Crystal	System	Method	Average effective coordination number of Ge	Mean bond distance of Ge to its bonded neighbours [angstrom]	Average effective coordination number of Zr	Mean bond distance of Zr to its bonded neighbours [angstrom]	Average effective coordination number of Sn	Mean bond distance of Sn to its bonded neighbours [angstrom]
antipolar orthorhombic (Pbca) ZrO2 with Ge on 3.12% of the cation sites and Sn on 3.12% of the cation sites	stress-free, one quasi-random Zr30GeSnO64 cell	r2SCAN+rVV10	5.8	1.955	6.8	2.148	6.8	2.124